{"compound": "Na₂LiPuI₆", "space_group": "#146", "method": "r2SCAN+rVV10", "magnetization [T]": 0.16}
{"compound": "Ca₃MgNi₈", "space_group": "#160", "method": "DFT-r2SCAN", "magnetization [T]": 0.12, "degree of spin polarisation at the Fermi energy [%]": -38}